amorphous HfO2 with 6.7 OH/nm², reaction C7H5O2* + H* → PhCOOH at a full inhibitor layer of benzoic acid (bound by PhCOOH + OH* → C7H5O2* + H2O; 5.0 per nm²), 1.19 nm² of surface per supercell | transition-state theory on ωB97M-V//r2SCAN+rVV10 (remark: r2SCAN+rVV10 missed its lab check on layers' densities and losses; one patch of a glass that a learned potential made; the loss may only thin the layer) | log10 of the net rate per site in s⁻¹ at 150 °C, ignoring competing reactions -3.7 | log10 of the net rate per site in s⁻¹ at 250 °C, ignoring competing reactions 0.8 | log10 of the net rate per site in s⁻¹ at 350 °C, ignoring competing reactions 3.8 | log10 of the net rate per site in s⁻¹ at 450 °C, ignoring competing reactions 5.9